First-principles data

Compound  System  Functional  Remark  log10 k$_{fwd}$ (k$_{fwd}$ in s⁻¹, adsorbed reactant) at 250 °C
amorphous SiO$_2$ with 4.1 OH per 100 Å² of surface  reaction O-[C4H12NSi]* + RuCp2 → O-Ru(C5H5)* + [C4H12NSi]C5H5 (RuCp2 = bis(cyclopentadienyl)ruthenium) at a full inhibitor layer of bis(dimethylamino)dimethylsilane (bound by SiMe2(NMe2)2 + H* → SiC4H12N* + C2H7N; 2.1 per nm²), less one molecule per cell,, 10 Pa gas pressure, 1.45 nm² cell  transition-state theory on HSE06-D3(BJ)//r²SCAN+rVV10  not checked against measurements; a higher saddle may lie on the way; from a constrained structure, not a true saddle; one patch of a glass that a learned potential made; the reference layer relaxed to a lower form; the slab has a lower form; with estimated vibrations  -26.7
amorphous Si3N4 with 4.3 NH2 and 4.3 NH per nm²  reaction N-H* + PH2(tBu) → N-PH2* + isobutane (PH2(tBu) = (tert-butyl)phosphine), 1.16 nm² cell, gas at 10 Pa  transition-state theory on ωB97M-V//r²SCAN+rVV10  r2SCAN+rVV10 missed its lab check on sticking probabilities; its edge-sharing tetrahedra may be unusually reactive; one patch of a glass that a learned potential made; the slab has a lower form; with estimated vibrations  -17.4
amorphous HfO$_2$ with 6.7 OH per 100 Å² of surface  reaction O-H* + HfCp2Me2 → O-Hf(C5H5)Me2* + CpH (HfCp2Me2 = bis(cyclopentadienyl)dimethylhafnium) at a full inhibitor layer of (dimethylamino)trimethylsilane (bound by SiMe3(NMe2) + H* → SiC3H9* + C2H7N; 2.5 per nm²), 10 Pa gas pressure, 1.19 nm² cell  transition-state theory on ωB97M-V//r²SCAN+rVV10  not checked against measurements; from a constrained structure, not a true saddle; one patch of a glass that a learned potential made; with estimated vibrations  -12.6